Zn5Ga2 (space group I4/mmm, #139) was studied in DFT (r2SCAN), where its ρλ along the worst axis equals 8.65 ×10⁻¹⁶ Ω m².

MgCoGe (space group Pnma, #62) was studied in DFT (r2SCAN), where its ρλ along the worst axis equals 50.4 ×10⁻¹⁶ Ω m².

Cs3CrCl7 (space group P21/c) was studied in r2SCAN+U+rVV10, where its ρλ along the worst axis equals 523 ×10⁻¹⁶ Ω m² and its spin polarization P of the electric current equals 99 %.

Within DFT (r2SCAN), Sc6Ag5Bi (space group Immm, #71) is found to have a ρλ along the worst axis of 23.1 ×10⁻¹⁶ Ω m².